First-principles data

rhombohedral Cr<sub>2</sub>Fe<sub>15</sub>Sm<sub>2</sub> in No. 166 / r2SCAN+DMFT at 600 K with a fixed double counting (remark: 4f levels left out) / daylight transmittance of a 10 nm film of the metal from dynamical mean-field theory: 18 % / paramagnetic gap from the DMFT optics calculation: 0.0 eV / DMFT optical conductivity integrated up to 0.5 eV, normalized to the band-structure value: 81 % / absorption coefficient at a wavelength of 5000 nm from dynamical mean-field theory: 32.7 per μm / 5000 nm optical reflectivity within DMFT: 86 % / α<sub>sol</sub> (flat surface, DMFT): 31.9 %
Sr5Cr5O14 in R-3m, (11-20) surface / DFT-r2SCAN / work function Φ: 4.3 eV
orthorhombic GaSc<sub>2</sub>Te in No. 63 / DFT-HSE06 / computed band gap: 0.0 eV
PaPdGa₅ in P4/mmm / DFT-r2SCAN / mass density: 8.82 g/cm3 / decomposition energy ΔE<sub>d</sub> (compound minus competing phases): -32 meV per atom / crystal binding energy relative to isolated atoms: 3.98 eV/atom / total density of states (TDOS) at E<sub>F</sub>: 0.34 per eV per atom